SnGeSi4N8 [#6]
functional: revPBE
mh* (harmonic average over directions): 1.214 mₑ

Ga3AlO6 [#8], -1% uniaxial strain parallel to [010]
functional: PBEsol
mh* (harmonic average over directions): 3.640 mₑ
strain-induced change in total energy: 0.979 meV atom⁻¹
applied uniaxial stress (σ > 0 for tension): -2.863 GPa

SnSSe, sheet, +2.25% uniaxial strain in its plane, at right angles to a shortest lattice vector
functional: rev-vdW-DF2
mh* (harmonic average over directions): 0.380 mₑ
strain-induced change in total energy: 3.795 meV atom⁻¹
uniaxial stress (tension positive): 1.278 N/m

Pb3HfTi2O9 [#8]
functional: LDA
mh* (harmonic average over directions): 0.504 mₑ
shear modulus (VRH average): 43.90 GPa
E_Hill: 118.1 GPa
Poisson's ratio (Voigt–Reuss–Hill average): 0.345
isotropic aggregate VP: 4.502 km/s

CaCdSSe [#25]
functional: revPBE
remark: doubtful
mh* (harmonic average over directions): 2.622 mₑ

AlB3N4 [#6], -2% uniaxial strain parallel to [100]
functional: rev-vdW-DF2
remark: doubtful
mh* (harmonic average over directions): 0.984 mₑ

Al8As7Sb [#6], +1.2% uniaxial strain parallel to [010]
functional: LDA
mh* (harmonic average over directions): 0.280 mₑ

Mg2Zn5O7 [#8], (001) in-plane biaxial strain of +2.4%
functional: PBEsol
mh* (harmonic average over directions): 0.654 mₑ
strain-induced change in total energy: 9.291 meV atom⁻¹
mean biaxial stress (tension positive): 5.395 GPa

Sr2AlNbO6 [P4/mmm], +0.75% uniaxial strain along [100]
functional: r2SCAN
remark: doubtful
mh* (harmonic average over directions): 1.267 mₑ

Sc2PbSnO6 [#148]
functional: PBEsol
remark: doubtful
mh* (harmonic average over directions): 6.830 mₑ

Sn3GeO4 [#8]
functional: PBEsol
remark: doubtful: the cell's symmetry or starting geometry may have kept it from a lower structure
mh* (harmonic average over directions): 0.971 mₑ

Ba3Al2SnO8 [#8]
functional: PBEsol
mh* (harmonic average over directions): 1.901 mₑ